First-principles data

MgYSi (space group P6̄2m); DFT (r2SCAN); volume-specific absorption cross-section σ_abs/V of a small sphere in H₂O (400–700 nm): 10 μm²/μm³; volume-specific absorption cross-section σ_abs/V of a small sphere in H₂O (700–1350 nm): 5.1 μm²/μm³
Ir₄Ca₂Ge₃Si (space group P4̄m2); DFT (r2SCAN); volume-specific absorption cross-section σ_abs/V of a small sphere in H₂O (400–700 nm): 20 μm²/μm³; volume-specific absorption cross-section σ_abs/V of a small sphere in H₂O (700–1350 nm): 5.6 μm²/μm³
Au2TiAl (space group P4/mmm); DFT (r2SCAN); volume-specific absorption cross-section σ_abs/V of a small sphere in H₂O (400–700 nm): 15 μm²/μm³; volume-specific absorption cross-section σ_abs/V of a small sphere in H₂O (700–1350 nm): 6.8 μm²/μm³
Au₂Sr₃ (space group P4/mbm); DFT (r2SCAN); volume-specific absorption cross-section σ_abs/V of a small sphere in H₂O (400–700 nm): 49 μm²/μm³; volume-specific absorption cross-section σ_abs/V of a small sphere in H₂O (700–1350 nm): 5.5 μm²/μm³
ZrGeAs (space group Pnma); DFT (r2SCAN); volume-specific absorption cross-section σ_abs/V of a small sphere in H₂O (400–700 nm): 7.9 μm²/μm³; volume-specific absorption cross-section σ_abs/V of a small sphere in H₂O (700–1350 nm): 5.1 μm²/μm³
InRhPt₂ (space group I4̄m2); DFT (r2SCAN); volume-specific absorption cross-section σ_abs/V of a small sphere in H₂O (400–700 nm): 13 μm²/μm³; volume-specific absorption cross-section σ_abs/V of a small sphere in H₂O (700–1350 nm): 4.5 μm²/μm³
IrBa (space group P6₃/mmc); DFT (r2SCAN); volume-specific absorption cross-section σ_abs/V of a small sphere in H₂O (400–700 nm): 8.9 μm²/μm³; volume-specific absorption cross-section σ_abs/V of a small sphere in H₂O (700–1350 nm): 4.8 μm²/μm³
Au₄SrGe₂ (space group C2/m); DFT (r2SCAN); volume-specific absorption cross-section σ_abs/V of a small sphere in H₂O (400–700 nm): 16 μm²/μm³; volume-specific absorption cross-section σ_abs/V of a small sphere in H₂O (700–1350 nm): 4.7 μm²/μm³
Cu₃Ir₂ (space group R3̄m); DFT (r2SCAN); volume-specific absorption cross-section σ_abs/V of a small sphere in H₂O (400–700 nm): 12 μm²/μm³; volume-specific absorption cross-section σ_abs/V of a small sphere in H₂O (700–1350 nm): 2.6 μm²/μm³
Ru₆YP₄ (space group P6̄m2); DFT (r2SCAN); volume-specific absorption cross-section σ_abs/V of a small sphere in H₂O (400–700 nm): 11 μm²/μm³; volume-specific absorption cross-section σ_abs/V of a small sphere in H₂O (700–1350 nm): 4.4 μm²/μm³
GaIn₃Rh₃ (space group R3̄m); DFT (r2SCAN); volume-specific absorption cross-section σ_abs/V of a small sphere in H₂O (400–700 nm): 26 μm²/μm³; volume-specific absorption cross-section σ_abs/V of a small sphere in H₂O (700–1350 nm): 6.3 μm²/μm³
Ir₈ScLa₃ (space group R3m); DFT (r2SCAN); volume-specific absorption cross-section σ_abs/V of a small sphere in H₂O (400–700 nm): 12 μm²/μm³; volume-specific absorption cross-section σ_abs/V of a small sphere in H₂O (700–1350 nm): 2.7 μm²/μm³
La3Ni4In4 (space group Immm); DFT (r2SCAN); volume-specific absorption cross-section σ_abs/V of a small sphere in H₂O (400–700 nm): 15 μm²/μm³; volume-specific absorption cross-section σ_abs/V of a small sphere in H₂O (700–1350 nm): 5.3 μm²/μm³
NiRhCuAl (space group F-43m); DFT (r2SCAN); volume-specific absorption cross-section σ_abs/V of a small sphere in H₂O (400–700 nm): 18 μm²/μm³; volume-specific absorption cross-section σ_abs/V of a small sphere in H₂O (700–1350 nm): 4.9 μm²/μm³
Sr3Al2TiO9 (space group P-3m1); DFT (r2SCAN); volume-specific absorption cross-section σ_abs/V of a small sphere in H₂O (400–700 nm): 3.4 μm²/μm³; volume-specific absorption cross-section σ_abs/V of a small sphere in H₂O (700–1350 nm): 28 μm²/μm³
Sn₄Ga₂Sr₃ (space group C2/m); DFT (r2SCAN); volume-specific absorption cross-section σ_abs/V of a small sphere in H₂O (400–700 nm): 11 μm²/μm³; volume-specific absorption cross-section σ_abs/V of a small sphere in H₂O (700–1350 nm): 3.7 μm²/μm³